DFT results

Compound  Symmetry  Case  Functional  Remark  Binding energy E_b in the most energetically favorable arrangement identified (positive values indicate attraction) [eV]
cubic molybdenum (Mo)  Im-3m  Al_Mo + B_i defect complex, 108 atoms in the defect-free supercell  PBEsol on rescaled r²SCAN geometries  not checked against measurements; too high if a lone guest has a lower form; the interaction reaches far, so further shells and periodic images may matter  0.342